According to harmonic transition-state theory on RPBE//rev-vdW-DF2, the dissociation of adsorbed (CH3)3CNH2 into adsorbed CH3C(CH2)(CH3)NH2 and H on Ru(0001) with 1.3 preadsorbed ethylbenzene molecules per nm² (1.59 nm² cell, PhEt: ethylbenzene) (remark: may be too fast, as any rise to the separated fragments isn't counted) has a lg(k_fwd/s⁻¹) at 200 °C of 1.4, a lg(k_fwd/s⁻¹) at 300 °C of 3.3 and a lg(k_fwd/s⁻¹) at 400 °C of 4.6.